Simulation summary

## triclinic Sc₃Pt₇Si₄ in P1̄, niobium replacing scandium (16-fold site), 1 out of 6
HSE06 results
substitution energy: 2.14 eV

## orthorhombic ZrTaMo₂S₈ in Pmm2, bismuth replacing molybdenum (site 1 of 2), 1 out of 4
BEEF-vdW results
substitution energy: 3.61 eV

## Co2ZrSi2 in I4/mmm, Mn substituting for Zr, 1 in 5
SevenNet-0 (machine-learned potential) results
substitution energy: 2.53 eV

## hexagonal K₂HfH₆ in P6̄2m, rubidium replacing potassium, 1 out of 12
r²SCAN+rVV10 results
remark: doubtful: it includes the strain energy of another functional's geometry
substitution energy: 0.19 eV